First-principles data

When a C atom (in C8H25N4Zr; bonded to 3 H and N; one of 8 alike) of reacted Zr(NMe2)4 (turned into C8H25N4Zr (with H from the slab, on Hf and O)) on amorphous HfO2 with 6.7 OH per nm² (coverage 0.84 per nm²) is calculated with r2SCAN+rVV10 (remark: one small patch, and a learned potential made the glass; other products may be lower), the min. C-H bond distance is 1.09 Å, the distance from C to its farthest bonded H neighbor is 1.10 Å, the r(C-N) is 1.45 Å and the height relative to the topmost heavy atom of the surface before adsorption is 2.9 Å. When a C atom (bonded to 2 H and C, and to 3 Ru of the surface) of intact adsorbed (2,4-dimethylpentadienyl)(ethylcyclopentadienyl)ruthenium on clean Ru(0001) surface (surface coverage 0.99 nm⁻²) is calculated with r2SCAN+rVV10 (remark: partly dissociated, with a bond stretched by over 18%), the min. C-H bond distance is 1.16 Å, the distance from C to its farthest bonded H neighbor is 1.19 Å, the bond distance R(C–C) is 1.49 Å, the min. C-Ru bond length (to surface) is 2.19 Å, the maximum C–Ru bond distance to the substrate is 2.33 Å and the height relative to the topmost heavy atom of the surface before adsorption is 1.7 Å. When a C atom (in C12H29HfN3; bonded to 2 H, N and C; one of 5 alike) of the adsorbed product of the step O-Hf(NEt2)3* + H → O-Hf(NEt2)2(NEtCHMe)* + H2 (earlier: Hf(NEt2)4 binds at O-H and loses NEt2 as HNEt2) on α-cristobalite SiO2(101) with 4.9 single silanols per nm² (coverage 0.61 per nm²) is calculated with r2SCAN+rVV10 (remark: the product may have lower forms), the min. C-H bond distance is 1.09 Å, the distance from C to its farthest bonded H neighbor is 1.10 Å, the r(C-N) is 1.46 Å, the bond distance R(C–C) is 1.53 Å and the height relative to the topmost heavy atom of the surface before adsorption is 3.8 Å. When a C atom (bonded to 3 H and N; C-N 1.47 Å; one of 5 alike) of intact adsorbed ZrCp(NMe2)3 on bare α-Al2O3(0001) (coverage 0.73 per nm²) is calculated with r2SCAN+rVV10 (remark: partly dissociated, with a bond stretched by over 18%; at best metastable, as a reacted form is lower), the min. C-H bond distance is 1.09 Å, the distance from C to its farthest bonded H neighbor is 1.10 Å and the height relative to the topmost heavy atom of the surface before adsorption is 2.9 Å.